| formula | system | method | remark | Bader charge of the attacked Ca [e] | Bader charge of the leaving O [e] | Bader charge of the molecule's attacking H [e] | Bader charge of the transferred H [e] |
|---|---|---|---|---|---|---|---|
| CaMgSi2O6 (amorphous) | reaction Ca-O + H2 → Ca-H + H-O of one molecule with one Ca-O bond, at one 2.45 Å bond picked for a low product, with the attacked Ca bonded to 5 O, and the leaving O to 1 Si, 1 Mg and 1 Ca at angles of 98° and 137° to the bond, at the transition state | r2SCAN+rVV10 | a learned potential made the glass; other bonds change too | 1.61 | -1.48 | -0.70 | 0.57 |